First-principles data

crystal & space group & functional & centre of gravity of the occupied Se 4p states with respect to the Fermi energy [eV] \\
\hline
rhombohedral ScLaSe2 & R3m & r2SCAN & -4.64 \\